DFT results

compound, symmetry, case, method, remark, result
Fe2Ga2S5, P-3m1, +2.4% uniaxial strain along [11-20], r²SCAN, "not the ground state; doubtful: the run may have ended in a false, metastable or unconverged electronic or spin state", average DOS within approximately ±0.2 eV of the Fermi level 0.566 states/eV per atom; near-EF spin polarization -99.76 %
Sc2BiO2, I4/mmm, on the lattice of Y2BiO2, PBEsol+SOC, -, average DOS within approximately ±0.2 eV of the Fermi level 0.157 states/eV per atom
MoPdNi2Ge2, P4mm, -0.5% uniaxial strain along [001], rev-vdW-DF2, -, average DOS within approximately ±0.2 eV of the Fermi level 0.836 states/eV per atom
HfTa2Nb2, C2/m, on the lattice of TiTa2Nb2, HSE06, -, average DOS within approximately ±0.2 eV of the Fermi level 1.037 states/eV per atom
ZrNiCuSi2, I-4m2, +2.4% uniaxial strain along [100], r²SCAN, -, average DOS within approximately ±0.2 eV of the Fermi level 0.266 states/eV per atom; strain energy Es 5.052 meV atom⁻¹; stress along the uniaxial loading direction (positive for tension) 4.878 GPa
VPtGe, P21/m, +3% biaxial strain in the (100) plane, PBEsol, -, average DOS within approximately ±0.2 eV of the Fermi level 0.573 states/eV per atom; strain energy Es 19.66 meV atom⁻¹; avg. in-plane stress (+ = tension) 6.796 GPa
hcp Fe, -, -1.5% biaxial strain in the (11-20) plane, PBEsol, -, average DOS within approximately ±0.2 eV of the Fermi level 1.150 states/eV per atom; ⟨vF⟩ 3.855 10⁵ m/s; strain energy Es 9.860 meV atom⁻¹; avg. in-plane stress (+ = tension) -10.77 GPa
Zr5Ru, Cmmm, on the lattice of Nb5Ru, HISS, -, average DOS within approximately ±0.2 eV of the Fermi level 0.705 states/eV per atom
Pd2CuAl, I4/mmm, -, PBEsol, -, average DOS within approximately ±0.2 eV of the Fermi level 0.236 states/eV per atom; ⟨vF⟩ 9.973 10⁵ m/s; shear modulus (VRH average) 64.95 GPa; VRH Young's modulus 174.2 GPa; single-crystal elastic constant C11 253.6 GPa; single-crystal elastic constant C12 135.1 GPa
Mg3Y4Al, P4/mmm, -, rSCAN, -, average DOS within approximately ±0.2 eV of the Fermi level 0.871 states/eV per atom
ZnRh2NiC, P4/mmm, -, LDA, -, average DOS within approximately ±0.2 eV of the Fermi level 0.266 states/eV per atom
SnSi4Ge2C, Pm, -, r2SCAN+SOC, -, average DOS within approximately ±0.2 eV of the Fermi level 0.101 states/eV per atom
HfZrCN, I41md, -, HISS, -, average DOS within approximately ±0.2 eV of the Fermi level 0.168 states/eV per atom
Ti2TaCu3, Pmmm, on the lattice of Ti2TaAl3, r²SCAN, -, average DOS within approximately ±0.2 eV of the Fermi level 1.188 states/eV per atom; ρ × λ (directional average) 6.878 10⁻¹⁶ Ω m²
TiTaN2, Pmmn, -, PBEsol, -, average DOS within approximately ±0.2 eV of the Fermi level 0.386 states/eV per atom; shear modulus (VRH average) 179.0 GPa; VRH Young's modulus 452.7 GPa; ν (Hill average) 0.265; polycrystalline longitudinal sound velocity 7.202 km/s; isotropic aggregate VS 4.073 km/s
Mg5InSi, P4/mmm, -, r²SCAN, "doubtful: the k-mesh, or the interpolation on it, may be too coarse", average DOS within approximately ±0.2 eV of the Fermi level 0.305 states/eV per atom
WAlO4, Cmmm, -, HSE06, -, average DOS within approximately ±0.2 eV of the Fermi level 0.048 states/eV per atom
La4Ag2O, I4/mmm, on the lattice of La4Cu2O, HSE06, -, average DOS within approximately ±0.2 eV of the Fermi level 0.518 states/eV per atom
Cd2SnPbGe2P2As2, P1, "+1.6% biaxial strain in the (100) plane, other dimensions held", rVV10, -, average DOS within approximately ±0.2 eV of the Fermi level 0.134 states/eV per atom
SrAl, P63/mmc, -, BEEF-vdW, doubtful, average DOS within approximately ±0.2 eV of the Fermi level 0.513 states/eV per atom
Ti3Zn2Cd, Cmmm, -, r2SCAN+D3(BJ), -, average DOS within approximately ±0.2 eV of the Fermi level 0.514 states/eV per atom; near-EF spin polarization 15.36 %; maximum spin magnetic moment on a single atom 0.867 Bohr magnetons
Ta2Au3, P4/nmm, -, PBEsol, -, average DOS within approximately ±0.2 eV of the Fermi level 0.696 states/eV per atom
Nb5Fe, P4/mmm, -0.8% biaxial strain in the (001) plane, HSE06, -, average DOS within approximately ±0.2 eV of the Fermi level 0.799 states/eV per atom; near-EF spin polarization 8.59 %; maximum spin magnetic moment on a single atom 2.810 Bohr magnetons; strain energy Es 1.084 meV atom⁻¹; avg. in-plane stress (+ = tension) -1.530 GPa
WAl5, R32, +1.2% uniaxial strain along [1-100], HSE06, -, average DOS within approximately ±0.2 eV of the Fermi level 0.254 states/eV per atom; strain energy Es 1.300 meV atom⁻¹; stress along the uniaxial loading direction (positive for tension) 2.190 GPa
SrAg5Ga, I-4m2, -, AM05, -, average DOS within approximately ±0.2 eV of the Fermi level 0.359 states/eV per atom
RhCo2Sn, P4/mmm, -, r²SCAN, -, average DOS within approximately ±0.2 eV of the Fermi level 0.459 states/eV per atom; ⟨vF⟩ 3.795 10⁵ m/s; near-EF spin polarization -47.50 %; maximum spin magnetic moment on a single atom 1.812 Bohr magnetons
V2TaSn, Cmcm, -1.5% biaxial strain in the (001) plane, PBEsol, -, average DOS within approximately ±0.2 eV of the Fermi level 0.876 states/eV per atom; strain energy Es 7.303 meV atom⁻¹; avg. in-plane stress (+ = tension) -4.895 GPa
ZrTaSe3Te, P3m1, at 4 GPa, LDA+SOC, -, average DOS within approximately ±0.2 eV of the Fermi level 0.732 states/eV per atom
LaPdSi, P-6m2, +2.4% uniaxial strain along [1-100], PBEsol, -, average DOS within approximately ±0.2 eV of the Fermi level 0.838 states/eV per atom; ⟨vF⟩ 3.438 10⁵ m/s; strain energy Es 2.889 meV atom⁻¹; stress along the uniaxial loading direction (positive for tension) 1.554 GPa
B11 TiAu, -, +2.4% uniaxial strain along [001], HISS, -, average DOS within approximately ±0.2 eV of the Fermi level 0.337 states/eV per atom; ⟨vF⟩ 6.579 10⁵ m/s
Co2ZnSn, Fm-3m, +1.6% biaxial strain in the (110) plane, r²SCAN, -, average DOS within approximately ±0.2 eV of the Fermi level 0.536 states/eV per atom; ⟨vF⟩ 5.436 10⁵ m/s; near-EF spin polarization -8.70 %; maximum spin magnetic moment on a single atom 0.784 Bohr magnetons; strain energy Es 5.974 meV atom⁻¹; avg. in-plane stress (+ = tension) 4.234 GPa
HgSnSe, Cmme, -, r²SCAN, -, average DOS within approximately ±0.2 eV of the Fermi level 0.118 states/eV per atom